Q: What does HSE06 hybrid DFT give for Na2H2P2O7·6H2O (C2/c)?
A: The computed band gap E_g is 7.3 eV.

Task: estimate the r²SCAN+rVV10 result for C₂₈H₃₂Cl₂MnN₈O₂ (P-1, no. 2).
Answer: distance to the convex hull 181 meV per atom, cohesive energy per atom 4.84 eV atom⁻¹ and density 1.50 g cm⁻³

Task: estimate the r²SCAN+rVV10 result for Sb₂S₃ (P-1, no. 2).
Answer: stiffness coefficient c45 -1.1 GPa, stiffness coefficient c46 -0.6 GPa and stiffness coefficient c56 -0.1 GPa

Q: What does r2SCAN meta-GGA give for Sc₆AlTe₂ (scandium aluminum telluride) (P-62m, no. 189)?
A: The ω_p is 1.84 eV, the rms electron group velocity at E_F is 2.01 ×10⁵ m/s, the ρλ is 32.4 ×10⁻¹⁶ Ω m², the smallest principal plasma frequency is 1.35 eV, the largest principal plasma frequency is 2.56 eV and the product of resistivity and electron mean free path along the most favourable axis is 16.4 ×10⁻¹⁶ Ω m².

Q: What does r²SCAN+rVV10 give for alpha-PdCl₂?
A: The electron band mass is 0.92 m₀.

Task: estimate the r2SCAN meta-GGA result for Na₄BeAlSi₄O₁₂Cl (I-4, no. 82).
Answer: magnitude of C_Q(Be) 0.043 MHz, highest Be NQR frequency 0.021 MHz, aluminum electric field gradient (V_zz) -0.41 ×10²¹ V/m², η of the EFG at Al 0.00, magnitude of C_Q(Al) 1.47 MHz and highest Al NQR frequency 0.441 MHz

Q: What does r2SCAN meta-GGA give for V3Ru3Pt2 (Pmmm)?
A: The logarithmic derivative of the magnetic moment with respect to volume is 7.73 and the modulus of hydrostatic compression is 254 GPa.

Task: estimate the r²SCAN+rVV10 result for RbK₂MgCl₅ (rubidium potassium magnesium chloride) (Immm, no. 71).
Answer: magnitude of C_Q(K) 1.87 MHz, highest K NQR frequency 0.944 MHz, magnesium electric field gradient (V_zz) 0.162 ×10²¹ V/m², η of the EFG at Mg 0.77, magnitude of C_Q(Mg) 0.778 MHz and highest Mg NQR frequency 0.214 MHz

Task: estimate the r2SCAN meta-GGA result for intermetallic LaScZn₁₇ (R3m, no. 160).
Answer: Zn–Zn nearest-neighbor distance 2.54 Å, shortest Sc–Zn bond length 2.97 Å and shortest La–Zn bond length 3.15 Å

Q: What does r2SCAN meta-GGA give for intermetallic Y₅Ag₄In (P4/mmm, no. 123)?
A: The E_form is -0.4 eV atom⁻¹.

Task: estimate the r2SCAN meta-GGA result for LiYb₂OsO₆ (lithium ytterbium osmium oxide) (P2₁/c, no. 14).
Answer: cell volume per atom 11 Å³/atom

Q: What does r2SCAN meta-GGA give for MgTa₅C₆ (magnesium tantalum carbide) (C2/m, no. 12)?
A: The real part of the dielectric function at 633 nm is 0.88 and the imaginary relative permittivity (2nk) at 633 nm is 10.

Q: What does r²SCAN+rVV10 give for the 121Sb Mössbauer spectrum of Cd2Sb3Br (C2/c)?
A: The mean isomer shift δ with respect to InSb is -0.66 mm/s.

Q: What does r2SCAN meta-GGA give for HfZrCu₂Ge₄ (hafnium zirconium copper germanide) (P4mm, no. 99)?
A: The hafnium electric field gradient (V_zz) is -1.97 ×10²¹ V/m², the η of the EFG at Hf is 0.00, the magnitude of C_Q(Hf) is 160 MHz, the highest Hf NQR frequency is 34.3 MHz, the zirconium electric field gradient (V_zz) is 0.19 ×10²¹ V/m² and the η of the EFG at Zr is 0.00.

Task: estimate the r2SCAN meta-GGA result for LiCm₂RuO₆ (P2₁/c, no. 14).
Answer: electron density-of-states effective mass 2.0 m₀, effective density of states in the conduction band at room temperature 7.1e+19 cm⁻³, energy distance to the next-lowest conduction band with the same spin orientation 0.00 eV, spin splitting between the conduction band edges 2.38 eV, valence-band hole effective mass 3.4 m₀ and hole DOS mass m_dh 3.5 m₀

Task: estimate the r2SCAN meta-GGA result for intermetallic TaNbW₄ (P-3m1, no. 164).
Answer: cell volume per atom 16 Å³/atom

Q: What does r2SCAN meta-GGA give for Pa2O4S (R-3m)?
A: The ⟨q_Bader⟩(Pa) is 2.92 e, the ⟨q_Bader⟩(O) is -1.19 e and the ⟨q_Bader⟩(S) is -1.10 e.

Task: estimate the r2SCAN meta-GGA result for TiCo2 (P63/mmc).
Answer: net magnetization 0.60 T and spin polarization at E_F -31 %

Task: estimate the r2SCAN meta-GGA result for the 237Np Mössbauer spectrum of Na₂BaNpF₈ (sodium barium neptunium fluoride) (I-4m2, no. 119).
Answer: Np Mössbauer isomer shift with respect to NpAl₂ -4 mm/s

Q: What does r²SCAN+rVV10 give for CsBiP₂S₆ (P2₁, no. 4)?
A: The cesium electric field gradient (V_zz) is -3.77 ×10²¹ V/m², the η of the EFG at Cs is 0.69, the magnitude of C_Q(Cs) is 0.312 MHz, the highest Cs NQR frequency is 0.064 MHz, the bismuth electric field gradient (V_zz) is -12.6 ×10²¹ V/m² and the η of the EFG at Bi is 0.70.

Task: estimate the r2SCAN meta-GGA result for Sr2PdGaN (P21/m).
Answer: Fermi-level density of states 0.30 per eV per atom

Q: What does r2SCAN meta-GGA give for CsVO(SO₄)₂ (P2₁/c, no. 14)?
A: The stiffness coefficient c44 is 25.6 GPa, the stiffness coefficient c55 is 12.2 GPa, the stiffness coefficient c66 is 7.7 GPa, the stiffness coefficient c15 is -1.7 GPa, the stiffness coefficient c25 is 1.0 GPa and the stiffness coefficient c35 is 0.1 GPa.

Task: estimate the r2SCAN meta-GGA result for intermetallic NdPtSn (Pnma, no. 62).
Answer: imaginary part of the dielectric constant due to interband transitions at 3 eV 10 and imaginary part of the dielectric constant due to interband transitions at 5 eV 9.4

Q: What does r²SCAN+rVV10 give for C₁₂H₁₀Cu₃N₃₆O₂ (P-1, no. 2)?
A: The ⟨q_Bader⟩(Cu) is 1.20 e, the ⟨q_Bader⟩(C) is 1.65 e, the ⟨q_Bader⟩(O) is -1.22 e, the ⟨q_Bader⟩(N) is -0.74 e and the ⟨q_Bader⟩(H) is 0.56 e.

Q: What does r2SCAN meta-GGA give for K4Pa3NpN8 (R-3m)?
A: The E_form is -1.3 eV atom⁻¹.

Task: estimate the HSE06 hybrid DFT result for HfZrN₂I₂ (Pmm2, no. 25).
Answer: computed band gap E_g 2.4 eV

Task: estimate the r2SCAN meta-GGA result for intermetallic La₂GaSn₈ (P4/mmm, no. 123).
Answer: real part of the dielectric function at 633 nm -17 and imaginary relative permittivity (2nk) at 633 nm 28

Task: estimate the r2SCAN meta-GGA result for Sr2AcAlO5 (I4/mcm).
Answer: computed min. direct gap (incl. SOC) 4.80 eV

Task: estimate the r2SCAN meta-GGA result for Li4(OH)3Br (P21/m).
Answer: electron density-of-states effective mass 0.55 m₀, effective density of states in the conduction band at room temperature 1e+19 cm⁻³, CB1–CB2 separation 1.48 eV, valence-band hole effective mass 9.2 m₀, hole DOS mass m_dh 8.3 m₀ and effective density of states at the valence band edge at room temperature 6e+20 cm⁻³

Q: What does r2SCAN meta-GGA give for Sr3CaAu6Sn4 (R-3m)?
A: The real part of the dielectric function at 633 nm is -2.8 and the imaginary relative permittivity (2nk) at 633 nm is 19.

Q: What does r2SCAN meta-GGA give for Ca2Ir3ZnAl4 (P-4m2)?
A: The Fermi-level density of states is 0.45 per eV per atom.

Task: estimate the r2SCAN meta-GGA result for Sc₂TaRu₅Si₂ (scandium tantalum ruthenium silicide) (P4/mbm, no. 127).
Answer: E_form -0.8 eV atom⁻¹